Calculated properties

Calculations on substitutional F at the O site in a-InGaZnO with In:Ga:Zn = 5:1:3 (on a fourfold O site with Zn (1.91, 1.98 Å) and In (2.16, 2.23 Å) neighbors in the pristine host, Fermi energy at the conduction band edge, with respect to ½F$_{2}$ and ½O$_{2}$) with r2SCAN (remark: a learned potential made the glass; not checked against measurements; one site in one model) yield an energy of formation for charge state +1 of -0.73 eV.
With rev-vdW-DF2, we obtain for MoO(CH$_{3}$)F$_{3}$/Mo(110) (remark: this method missed its lab check; some starts fell apart, so it may be short-lived) a formation energy relative to Mo(s), CH$_{4}$(g), HF(g), H$_{2}$O(g) and H$_{2}$(g) of -3.68 eV.
Calculations on fluorine substituting for oxygen in amorphous indium gallium oxide with In:Ga = 2:1 (on O site, pre-defect bond distances to Ga/In/In = 1.83/2.03/2.11 Å, E$_{C}$ − E$_{F}$ = 0, w.r.t. ½F$_{2}$ and ½O$_{2}$) with HSE06 (relaxed in HSE06) (remark: a learned potential made the glass; not checked against measurements; one site in one model) yield an energy of formation for charge state +1 of -0.94 eV.
With r2SCAN+rVV10//rev-vdW-DF2, we obtain for adsorbed CH$_{3}$CH(CH$_{3}$)NH on Si-terminated CoSi$_{2}$(111) (remark: the same calculation in rev-vdW-DF2 missed its lab check) a formation energy taking CH$_{4}$(g), NH$_{3}$(g) and H$_{2}$(g) as reference states of 0.94 eV.
Calculations on AlH$_{3}$Br adsorbed on the Al/Sc-terminated Al$_{3}$Sc(111) surface with optB88-vdW//rev-vdW-DF2 (remark: the same calculation in rev-vdW-DF2 missed its lab check; some starts fell apart, so it may be short-lived) yield a formation energy relative to Al(s), HBr(g) and H$_{2}$(g) of -2.15 eV.
With optB88-vdW//rev-vdW-DF2, we obtain for CCHCHCCHCC/Ru(10$\bar{1}$5) (remark: the same calculation in rev-vdW-DF2 missed its lab check) a formation energy relative to CH$_{4}$(g) and H$_{2}$(g) of 6.41 eV.
With r2SCAN+rVV10//rev-vdW-DF2, we obtain for c-[CCHCHCHCH] adsorbed on Al$_{3}$Ti(110) with Al termination (remark: the same calculation in rev-vdW-DF2 missed its lab check) a formation energy relative to CH$_{4}$(g) and H$_{2}$(g) of 6.61 eV.
Calculations on CH$_{3}$CH(CH$_{3}$)NCH(O)CHNCH(CH$_{3}$)CH$_{3}$/Ni(111) with rev-vdW-DF2 (remark: this method missed its lab check) yield a ΔE$_{form}$ (ref. CH$_{4}$(g), NH$_{3}$(g), H$_{2}$O(g), H$_{2}$(g)) of 6.66 eV.
Calculations on OH adsorbed on Rh(111) with an O precoverage of 11.9 nm⁻² (surface cell area 1.01 nm²) with optB88-vdW//rev-vdW-DF2 (remark: the same calculation in rev-vdW-DF2 missed its lab check on clean surfaces) yield a formation energy relative to H$_{2}$O(g) and H$_{2}$(g) of 0.76 eV and a change in E$_{ads}$ with respect to the pristine surface (positive = less strongly bound) of 0.81 eV.
With HISS, we obtain for amorphous indium zinc oxide (In:Zn = 1:5 in atomic ratio) with interstitial hydrogen (mean over sites, Fermi level at the conduction band minimum, against ½H$_{2}$) (remark: a learned potential made the glass; not checked against measurements; some of its traps are shallow in r2SCAN, and may ionise in a larger cell) an energy of formation for charge state -1 of 0.49 eV.
With HSE06, we obtain for Cl_O in a-InGaZnO$_{4}$ (Fermi level at E$_{c}$, reference states 1/2 Cl$_{2}$ and 1/2 O$_{2}$, first shell of the O site before defect formation: Ga 1.90 Å, Zn 2.13 Å, In 2.18 Å, In 2.25 Å) (remark: a learned potential made the glass; not checked against measurements; one site in one model; includes a lasting rearrangement of the glass) an energy of formation for charge state +1 of 1.62 eV.
With HSE06, we obtain for an N vacancy near the interface of Si3N4 on the polar faces of Al0.25Ga0.75N (5.3 Å into the amorphous Si3N4 from interface 2, the N face, (000-1), of Al0.25Ga0.75N against Si3N4, at a site bonded to 3 Si, Fermi level at the VBM of Al0.25Ga0.75N, against N2 molecules) (remark: one site in one model; a lower state of another sort isn't counted; not checked against measurements) a formation energy for a defect charge of 0 of 2.94 eV.
With rev-vdW-DF2, we obtain for the Si-terminated MoSi$_{2}$(10$\bar{1}$1) slab (hexagonal bulk structure) with SiH$_{2}$ adsorbed (remark: this method missed its lab check; some starts fell apart, so it may be short-lived) a formation energy relative to SiH$_{4}$(g) and H$_{2}$(g) of -0.80 eV.
Calculations on fluorine substituting for oxygen in amorphous indium gallium oxide with In:Ga = 3:1 (fourfold O site in the pristine host with Ga at 1.85 Å and In at 2.17, 2.31 and 2.32 Å, E$_{F}$ = E$_{C}$, ½F$_{2}$ and ½O$_{2}$ as references) with DD-PBE0 (remark: a learned potential made the glass; not checked against measurements; one site in one model; includes a lasting rearrangement of the glass) yield an energy of formation for charge state -1 of 2.18 eV.
With optB88-vdW//rev-vdW-DF2, we obtain for CH3N(CH3)CH2CHN(CH3)CH3 adsorbed on Al/Co-terminated CoAl(110) (remark: the same calculation in rev-vdW-DF2 missed its lab check) a formation energy taking CH$_{4}$(g), NH$_{3}$(g) and H$_{2}$(g) as reference states of 4.51 eV.
With HSE06, we obtain for substitutional N at the O site in a-InGaZnO with In:Ga:Zn = 2:1:3 (at an O site originally bonded to Ga at 1.86 Å, Zn at 1.95 Å, Ga at 1.95 Å, Fermi level at the conduction band minimum, against ½N2 and ½O2) (remark: a learned potential made the glass; not checked against measurements, and a related check on crystals missed; a single hole may be bound too weakly; one site in one model) an energy of formation for charge state 0 of 4.61 eV.
With r2SCAN+rVV10//rev-vdW-DF2, we obtain for atomic B adsorbed on Co/Si-terminated CoSi(100) (remark: the same calculation in rev-vdW-DF2 missed its lab check; the slab's lower magnetic state isn't used) a formation energy relative to BH$_{3}$(g) and H$_{2}$(g) of 0.04 eV.
Calculations on chlorine substituting for oxygen in amorphous indium zinc oxide with In:Zn = 1:2 (on a fourfold O site with Zn (1.96, 2.03 Å) and In (2.06, 2.46 Å) neighbors in the pristine host, Fermi energy at the conduction band edge, with respect to ½Cl$_{2}$ and ½O$_{2}$) with DD-PBE0 (remark: a learned potential made the glass; not checked against measurements; one site in one model; a lower form of another sort isn't counted) yield an energy of formation for charge state +1 of 1.35 eV.
Calculations on Al(C2H5)2Cp adsorbed on Al-terminated θ-CuAl2(001) with RPBE//rev-vdW-DF2 (remark: the same calculation in rev-vdW-DF2 missed its lab check) yield a formation energy (against Al(C2H5)2Cp(g)) of 0.55 eV and a formation energy relative to Al(s), CH$_{4}$(g) and H$_{2}$(g) of 10.29 eV.
Calculations on Ti(cyclo[CCHCHCHCH])Cl3 adsorbed on Al-terminated γ-TiAl(110) with r2SCAN+rVV10//rev-vdW-DF2 (remark: the same calculation in rev-vdW-DF2 missed its lab check; the slab's lower magnetic state isn't used) yield a formation energy w.r.t. Ti(s) + CH$_{4}$(g) + HCl(g) + H$_{2}$(g) of 0.36 eV.
Calculations on one added water molecule (whole or as two hydroxyls) in amorphous In-Ga-Zn oxide (In:Ga:Zn = 1:2:1) (at a site beside a void where it rests at charge 0 as two hydroxyls, with O bonded to Ga at 2.06 Å, In at 2.19 Å, In at 2.39 Å, and O bonded to Ga at 1.90 Å, Zn at 2.20 Å, Zn at 2.32 Å, Fermi level at the conduction band minimum, against water vapour) with HSE06 (relaxed in HSE06) (remark: a learned potential made the glass; not checked against measurements, and a related check on crystals missed; without dispersion; one site in one model; includes a lasting rearrangement of the glass) yield an energy of formation for charge state 0 of -0.93 eV.
Calculations on Zn(dmap) adsorbed on Cu(111) (dmap: 1-dimethylamino-2-propoxide) with r2SCAN+rVV10//rev-vdW-DF2 (remark: the same calculation in rev-vdW-DF2 missed its lab check) yield a formation energy relative to Zn(s), CH$_{4}$(g), H$_{2}$O(g), NH$_{3}$(g) and H$_{2}$(g) of 3.62 eV.
Calculations on NH(ad) on Ir(111) precovered with the same species at an areal density of 5.8 nm⁻² (surface cell area 1.03 nm²) with optB88-vdW//rev-vdW-DF2 (remark: the same calculation in rev-vdW-DF2 missed its lab check on clean surfaces) yield a formation energy relative to NH$_{3}$(g) and H$_{2}$(g) of 0.71 eV and a change in E$_{ads}$ with respect to the pristine surface (positive = less strongly bound) of 0.90 eV.
With HSE06, we obtain for near-interfacial O_i defect in an a-Al$_{2}$O$_{3}$/a-InGaZn$_{4}$O$_{7}$ stack (0.6 Å into the amorphous InGaZn4O7 from interface 2, bonded to 1 In + 1 O + 1 Zn at charge 0, bonded to 1 Al + 2 In + 1 Zn at charge -2, Fermi level at the VBM of amorphous InGaZn4O7, against O2 molecules) (remark: one site in one model; not converged with the cell's size; not checked against measurements) a formation energy for a defect charge of -1 of 2.50 eV and a formation energy for a defect charge of -2 of 3.91 eV.